r²SCAN gives an O vacancy near the interface of orthorhombic HfO2(100) on amorphous SiO2 (a-SiO2 side, 1.9 Å from interface 1, site with 2 Si nearest neighbors) (remark: one site in one model; one charge is only metastable; the same calculation in HSE06 missed its lab check) an Et − EV (+1/0, o-HfO2) of -0.18 eV.